Simulation summary

DFT (PBEsol) gives Mn2Co3Pt4Ni3 (P2/m) (+4.5% biaxial strain in the (001) plane, other dimensions held) a nearest-neighbor distance averaged over all atoms of 2.617 Å, a shortest bond length from Ni to its first coordination sphere of 2.605 Å and a longest Ni bond length in the first coordination shell of 2.775 Å. r2SCAN meta-GGA predicts that V2Si (I4/mcm) (on the lattice of Ta2Si) has a nearest-neighbor distance averaged over all atoms of 2.594 Å and an average V-site bond length (15 nearest neighbors) of 3.018 Å. r2SCAN meta-GGA gives L12 PdCu3 (-3% uniaxial strain along [111], other dimensions held) a nearest-neighbor distance averaged over all atoms of 2.548 Å, a shortest bond length from Pd to its first coordination sphere of 2.548 Å and a longest Pd bond length in the first coordination shell of 2.600 Å. HSE06 hybrid DFT predicts that AgLi2IrH6 (P-3m1) (+1% biaxial strain in the (0001) plane, other dimensions held) has a nearest-neighbor distance averaged over all atoms of 1.795 Å, a shortest bond length from Li to its first coordination sphere of 2.018 Å and a longest Li bond length in the first coordination shell of 2.018 Å. r2SCAN meta-GGA predicts that BaGaO3 (Pm-3m) has a nearest-neighbor distance averaged over all atoms of 2.169 Å, an a of 4.005 Å and an average Ga-site bond length (6 nearest neighbors) of 2.003 Å. DFT (PBEsol) predicts that CaCd2AsSb (P3m1) (on the lattice of CaMg2AsSb) has a nearest-neighbor distance averaged over all atoms of 2.828 Å and a first-shell ⟨d⟩ at the Cd site of 2.914 Å. r2SCAN meta-GGA predicts that Mo6AlSi (P4/mmm) (on the lattice of Fe6AlSi) has a nearest-neighbor distance averaged over all atoms of 2.547 Å and an average Mo-site bond length (12 nearest neighbors) of 2.555 Å. r2SCAN+D3(BJ) predicts that AgC2Se2O6F6 (P-1) (on the lattice of AgC2S2O6F6) has a nearest-neighbor distance averaged over all atoms of 1.522 Å and an average Se-site bond length (3 nearest neighbors) of 1.640 Å. r2SCAN+rVV10 gives SnZnSi2O6 (R3) (on the lattice of SnZnGe2O6) a nearest-neighbor distance averaged over all atoms of 1.879 Å and an average Si-site bond length (6 nearest neighbors) of 1.838 Å. DFT (PBEsol) predicts that Ti3Sn5 (Pmmm) (on the lattice of Ti3In5) has a nearest-neighbor distance averaged over all atoms of 2.891 Å and an average Sn-site bond length (12 nearest neighbors) of 3.013 Å. HSE06 hybrid DFT gives rhombohedral perovskite BiAlO3 (+1% biaxial strain in the (11-20) plane, other dimensions held) a nearest-neighbor distance averaged over all atoms of 1.945 Å, a shortest bond length from Bi to its first coordination sphere of 2.245 Å and a longest Bi bond length in the first coordination shell of 2.599 Å. r2SCAN meta-GGA predicts that BaCu2P2 (I4/mmm) (+3.6% biaxial strain in the (100) plane, other dimensions held) has a nearest-neighbor distance averaged over all atoms of 2.569 Å, a shortest bond length from Ba to its first coordination sphere of 3.447 Å and a longest Ba bond length in the first coordination shell of 3.751 Å. r2SCAN+rVV10 gives NiV2Se6 (C2/m) (on the lattice of NiNb2Se6) a nearest-neighbor distance averaged over all atoms of 2.415 Å and an average V-site bond length (7 nearest neighbors) of 2.560 Å. r2SCAN meta-GGA gives IrO2 (P42/mnm) (+2.25% shear strain between [100] and [001]) a nearest-neighbor distance averaged over all atoms of 1.958 Å, a shortest bond length from Ir to its first coordination sphere of 1.958 Å and a longest Ir bond length in the first coordination shell of 1.999 Å. r2SCAN meta-GGA gives ordered AuTe0.25Se0.25S1.5 (P1) (remark: doubtful: two programs disagree under PBEsol) a nearest-neighbor distance averaged over all atoms of 2.280 Å and a lattice parameter c of 8.029 Å. DFT (PBEsol) predicts that bismuth oxyfluoride (R-3m) (on the lattice of HoOF) has a nearest-neighbor distance averaged over all atoms of 2.275 Å and an average Bi-site bond length (8 nearest neighbors) of 2.329 Å.